{"compound": "GaAl₂N₃", "system": "(010) surface slab, thickness ≈ 14 Å, indexed as {110} in the underlying cubic cell, In substituted for the outermost Al", "method": "HSEsol", "ionization potential (IP) [eV]": 5.9}
{"compound": "BaYF₅", "space_group": "P4/mmm", "system": "titanium-for-yttrium substitution, 1 in every 4 substituted", "method": "TASK", "net magnetic moment of the simulation cell (spin only) [Bohr magnetons]": 0.998, "maximum atom-resolved spin moment [Bohr magnetons]": 0.972}
{"compound": "CsBeF₃", "space_group": "P2₁2₁2₁", "system": "(100) face, 7.2 Å thick", "method": "DFT-HSE06", "calculated band gap Eg [eV]": 8.1}
{"compound": "Pb₂Cd₂Sn₄Te₃S₅", "space_group": "Cm", "method": "DFT-HSE06", "remark": "doubtful: it includes the strain energy of another functional's geometry", "ΔEf [eV atom⁻¹]": -0.4}
{"compound": "La₂CoNiO₆", "space_group": "R3̄", "system": "manganese-for-nickel substitution, 1 in every 4 substituted", "method": "SOGGA", "remark": "doubtful: the moment doesn't fit the electron count, so bands are partly filled on this k-mesh", "calculated ε(lowest unoccupied) − ε(highest occupied) [eV]": 0.000}
{"compound": "WMoS₃Se", "system": "antimony-for-selenium substitution in a sheet, 1 in every 6 substituted", "method": "TM", "remark": "doubtful", "E_vac − EF [eV]": 5.3}
{"compound": "Ti₂Nb₂C₃", "space_group": "C2/m", "system": "(001) face, 15.8 Å thick", "method": "DFT-HSE06", "remark": "doubtful: it includes the strain energy of another functional's geometry", "surface energy [J/m2]": 2.7}
{"compound": "K₂VBr₆", "space_group": "C2/m", "system": "(001) face, 11.8 Å thick", "method": "DFT-r2SCAN", "net spin moment [μ_B/atom]": 0.1}
{"compound": "LaRhNiGa₂", "space_group": "P4/nmm", "method": "MACE-MPA-0 (machine-learned potential)", "volume per atom [Å^3/atom]": 18}
{"compound": "ordered Ga₀.₇₅Al₀.₂₅P", "space_group": "C222₁", "method": "r2SCAN+rVV10", "calculated largest Eg near the Fermi energy [eV]": 1.821, "calculated ε(lowest unoccupied) − ε(highest occupied) [eV]": 1.821}
{"compound": "MnCu2Zn6", "space_group": "C2/m", "system": "(010) surface, 7.6 Å film", "method": "DFT-PBEsol", "remark": "not the ground state", "E_vac − EF [eV]": 4.4}
{"compound": "Tl₂Cu₂ZrS₄", "space_group": "C2/m", "system": "neutral sulfur-on-copper antisite, 27-atom host supercell, chemical potentials taken from the elemental phases", "method": "DFT-HSE06", "remark": "doubtful: it includes the strain energy of another functional's geometry", "ΔEf [eV]": 2.2}
{"compound": "Zr₂PdSb₃", "space_group": "P4̄m2", "system": "neutral zirconium-on-antimony antisite (5-fold site), 24-atom host supercell, chemical potentials taken from the elemental phases", "method": "r2SCAN-L", "remark": "doubtful: it includes the strain energy of another functional's geometry", "ΔEf [eV]": 2.2}
{"compound": "Fe₃CoNi₆", "space_group": "P2₁/m", "method": "DFT-PBEsol", "vL (polycrystal) [km/s]": 6.283, "polycrystalline shear wave velocity [km/s]": 3.362, "Debye temperature ΘD from the average sound velocity [K]": 508.7}
{"compound": "Mg₆ZnGa", "space_group": "C2/m", "system": "neutral interstitial boron, 32-atom host supercell, chemical potentials taken from the elemental phases", "method": "DFT-r2SCAN", "ΔEf [eV]": 0.9}
{"compound": "KH₃Cu₂P₂O₈F₂", "space_group": "C2/m", "system": "neutral vacancy on the hydrogen sublattice (2-fold site), 36-atom host supercell, chemical potentials taken from the elemental phases", "method": "MS-B86bl", "remark": "doubtful: it includes the strain energy of another functional's geometry", "ΔEf [eV]": 2.0}
{"compound": "NbMo₃W₂CN₅", "space_group": "Pm", "method": "r2SCAN+SOC", "remark": "doubtful: it includes the strain energy of another functional's geometry", "mixing energy relative to NbW₅CN₅ and NbMo₅CN₅ in the Pm structure [meV per atom]": -12.97}
{"compound": "Re₃MoO₁₂", "space_group": "Pmmm", "system": "vanadium-for-rhenium substitution (site 1 of 2), 1 in every 6 substituted", "method": "DFT-PBEsol", "density of states N(E) averaged over approximately EF ± 0.4 eV [states/eV per atom]": 0.170}
{"compound": "AgAlO2", "space_group": "P63/mmc", "method": "DFT-PBEsol", "calculated minimum direct band gap [eV]": 2.615}
{"compound": "Ca₃RhIn₃Ge₂", "space_group": "P6̄2m", "method": "DFT-PBEsol", "remark": "without LO-TO splitting", "highest-frequency Γ mode without LO–TO splitting [cm^-1]": 203}
{"compound": "Cu₂ZrTe₃", "space_group": "C2/m", "system": "bismuth-for-tellurium substitution (next to 2 Cu and 2 Zr), 1 in every 12 substituted", "method": "DFT-r2SCAN", "density of states N(E) averaged over approximately EF ± 0.4 eV [states/eV per atom]": 0.247}
{"compound": "H3CdSI3", "space_group": "P1", "system": "sheet, 2 layers", "method": "HISS", "calculated band gap Eg [eV]": 3.4}
{"compound": "MnCo₂Pb", "space_group": "Fm3̄m", "method": "DFT-PBEsol", "volume per atom [Å^3/atom]": 14}
{"compound": "Na2CdSiSe4", "space_group": "I-42m", "system": "(001) surface, 9.9 Å film", "method": "DFT-PBEsol", "electron affinity [eV]": 5.5}
{"compound": "Sc₆ReO₁₂", "space_group": "R3̄", "method": "DFT-HSE06", "maximum atom-resolved spin moment [Bohr magnetons]": 0.549}
{"compound": "NbNO", "space_group": "C2/m", "method": "DFT (LDA)", "remark": "doubtful", "hole effective mass (harmonic mean over directions) [m_e]": 1.220}
{"compound": "TiCrAlC", "space_group": "P-6m2", "system": "(11-20) surface, 5.8 Å film", "method": "DFT-HSE06", "E_vac − EF [eV]": 3.4}
{"compound": "TlInSe", "space_group": "C2/m", "system": "(100) face, 16.2 Å thick", "method": "DFT-PBEsol", "density of states N(E) averaged over approximately EF ± 0.2 eV [states/eV per atom]": 0.187}
{"compound": "YFeF₆", "space_group": "Fm3̄m", "system": "(110) face, 8.7 Å thick", "method": "DFT-HSE06", "maximum atom-resolved spin moment [Bohr magnetons]": 4.265}
{"compound": "TaNbMoP₃", "space_group": "Cm", "system": "(010) face, 8.2 Å thick", "method": "HSE03+SOC", "E_vac − EF [eV]": 4.2}
{"compound": "MoPd₅Cu₂", "space_group": "Fmmm", "method": "vdW-DF3-opt1", "calculated band gap Eg [eV]": 0.0}
{"compound": "Al7PAs6", "space_group": "R3m", "system": "neutral As vacancy (site 4 of 6), 42-atom cell, from the pure elements", "method": "DFT-r2SCAN", "ΔEf [eV]": 4.6}